{"compound": "BaCoNi4As3", "space_group": "Cmcm", "method": "DFT (r2SCAN)", "density [g/cm³]": 7.81, "energy above competing phases [meV/atom]": 48, "cohesive energy [eV/atom]": 4.26, "states at Fermi level [per eV per atom]": 0.60}
{"compound": "Hf2Pt2InSb", "space_group": "I-42d", "method": "DFT-PBE", "density [g/cm³]": 12.51, "energy above competing phases [meV/atom]": -99, "cohesive energy [eV/atom]": 5.70}
{"compound": "SnHgNa2Se4", "space_group": "Pmn21, No. 31", "method": "DFT (r2SCAN)", "density [g/cm³]": 4.54, "energy above competing phases [meV/atom]": 18, "cohesive energy [eV/atom]": 2.74}
{"compound": "CsCl-type CsBr", "space_group": "Pm-3m", "method": "DFT-PBEsol", "density [g/cm³]": 4.63, "observed": "density 4.44 g/cm³ (cubic)"}
{"compound": "Ta2LaO6", "space_group": "C2/c, No. 15", "method": "DFT (r2SCAN)", "density [g/cm³]": 8.06, "energy above competing phases [meV/atom]": 100, "cohesive energy [eV/atom]": 7.32, "states at Fermi level [per eV per atom]": 0.13}
{"compound": "cubic TaLuPb2O6", "method": "DFT (r2SCAN)", "density [g/cm³]": 10.09, "energy above competing phases [meV/atom]": 73, "cohesive energy [eV/atom]": 6.04}
{"compound": "Fe2Sc2Si2C", "space_group": "C2/m, No. 12", "method": "DFT (r2SCAN)", "density [g/cm³]": 4.72, "energy above competing phases [meV/atom]": -11, "cohesive energy [eV/atom]": 5.49, "states at Fermi level [per eV per atom]": 0.48}
{"compound": "TcKO2F", "space_group": "I41/amd, No. 141", "method": "r2SCAN+rVV10", "density [g/cm³]": 4.30, "energy above competing phases [meV/atom]": 254, "cohesive energy [eV/atom]": 4.80}
{"compound": "ZnIBr", "space_group": "I-42d, No. 122", "method": "DFT (r2SCAN)", "density [g/cm³]": 2.32, "energy above competing phases [meV/atom]": 18, "cohesive energy [eV/atom]": 2.21}
{"compound": "K2C2O5", "space_group": "C2, No. 5", "method": "DFT (r2SCAN)", "density [g/cm³]": 2.17, "energy above competing phases [meV/atom]": -21, "cohesive energy [eV/atom]": 5.21}
{"compound": "CsSeH", "space_group": "I4/m", "method": "DFT (r2SCAN)", "density [g/cm³]": 4.07, "energy above competing phases [meV/atom]": -103, "cohesive energy [eV/atom]": 2.72}
{"compound": "CrNa2O4", "space_group": "Cmcm, No. 63", "method": "r2SCAN+rVV10", "density [g/cm³]": 2.90, "energy above competing phases [meV/atom]": -137, "cohesive energy [eV/atom]": 4.57, "observed": "density 2.72 g/cm³ (orthorhombic, 298 K), cohesive energy 4.368 eV per atom (298 K)"}
{"compound": "CsFe2O3Cl", "space_group": "R3m", "method": "DFT-PBE", "density [g/cm³]": 2.84, "cohesive energy [eV/atom]": 4.22}
{"compound": "Cs3Bi7", "space_group": "R3", "method": "DFT-PBE", "density [g/cm³]": 5.53, "energy above competing phases [meV/atom]": 44, "cohesive energy [eV/atom]": 2.20}
{"compound": "BeFeV2As2", "space_group": "P-4m2, No. 115", "method": "r2SCAN+rVV10", "density [g/cm³]": 6.79, "energy above competing phases [meV/atom]": 209, "cohesive energy [eV/atom]": 4.43, "states at Fermi level [per eV per atom]": 0.60}
{"compound": "NiMnH", "space_group": "P4/mmm, No. 123", "method": "DFT (r2SCAN)", "density [g/cm³]": 7.18, "cohesive energy [eV/atom]": 3.55, "states at Fermi level [per eV per atom]": 0.312}